Calculations on Ti2Sn3S10 [C2/m] with MACE-MPA-0+D3(BJ) (machine-learned potential) (remark: without LO-TO splitting) yield a highest-frequency Γ mode without LO–TO splitting of 347 cm-1.